Computed values

NbCo2 (I4/mmm), (112) surface | r2SCAN+D3 | work function 3.79 eV
cuprite (Cu2O) | r2SCAN+rVV10 | incompressibility 132 GPa [expt.: bulk modulus 105 GPa]
cubic WTa3(310) (Pm-3n, #223) | r2SCAN meta-GGA | work function 4.08 eV
triclinic FeCu5O4 (P-1, #2) | r2SCAN+U | E_f -0.80 eV/atom
monoclinic TiHf5N5 (C2/m, #12) | r2SCAN meta-GGA | E_f -1.72 eV/atom
monoclinic HfMnLaO5 (P21/c, #14) | r2SCAN+U | V/N 12.3 Å³/atom
CuZnMnGaO4 (I-4) | r2SCAN+U (remark: the magnetic order is undecided) | largest atom-resolved magnetic moment 4.06 μB | saturation magnetic polarisation J_s 0.60 T | absolute value of the spin polarization at E_F 100 % | energetic preference for ferromagnetism over the lowest-lying alternative ordering 1 meV per magnetic atom
hexagonal Nb3YO6 (P-62m, #189) | HSE06 hybrid DFT | computed smallest direct band-gap energy E_g,dir 2.25 eV